Compound; Space group; System; Method; Remark; Substitution energy [eV]
GaPtSr; P63/mmc, #194; mercury on the gallium site, substituted fraction x = 1/8; SevenNet-l3i5 (machine-learned potential); -; 0.85
wolframite-type MoMgO4; P2/c, #13; calcium on the magnesium site, substituted fraction x = 1/4; HSE; doubtful: it includes the strain energy of another functional's geometry; -0.66
VNbO4; P2/c; F substituting for O (next to 2 Nb and 1 V), 1 in 16; r²SCAN+rVV10; doubtful: it includes the strain energy of another functional's geometry; -0.26
Ti3B4; C2/m, #12; gold on the titanium site (7-fold site), substituted fraction x = 1/15; r²SCAN; -; 2.98
InGaBAs3; Imm2; Sn substituting for In, 1 in 5; r²SCAN+rVV10; doubtful: it includes the strain energy of another functional's geometry; 1.06
NaCl-type GaN; -; lithium on the gallium site, substituted fraction x = 1/27; DFT-LDA; doubtful: it includes the strain energy of another functional's geometry; 0.63
PtScMg; P31m, #157; palladium on the platinum site (next to 6 Mg and 3 Sc), substituted fraction x = 1/18; MS0; doubtful: it includes the strain energy of another functional's geometry; 0.71
Au4Si; C2221, #20; tin on the silicon site, substituted fraction x = 1/6; MACE-MPA-0 (machine-learned potential); doubtful; 0.39
CuAu-type InCuS2; -; phosphorus on the indium site, substituted fraction x = 1/8; GGA-PBEsol; -; 2.52
InLaOSe2; Aem2, #39; yttrium on the lanthanum site, substituted fraction x = 1/8; r²SCAN; -; 0.27
Bi4SeS; P-3m1, #164; tellurium on the selenium site, substituted fraction x = 1/6; r²SCAN; -; 0.28
Nb6CP2; C2/m, #12; titanium on the niobium site (14-fold site), substituted fraction x = 1/18; GGA-PBEsol; -; -0.42
IrGe4; P3121, #152; zinc on the germanium site (site 2 of 3), substituted fraction x = 1/24; GGA-PBEsol; -; 0.66
Ta6Mg3O11; P-3m1, #164; selenium on the oxygen site (next to 4 Ta), substituted fraction x = 1/22; r²SCAN; -; 6.57
VTi2Zr2C5; R-3m, #166; boron on the carbon site (next to 3 Ti and 3 Zr), substituted fraction x = 1/20; GGA-PBEsol; -; 1.03
CuAuF5; C2/c; Cl substituting for F (next to 1 Au), 1 in 20; rVV10; -; 1.07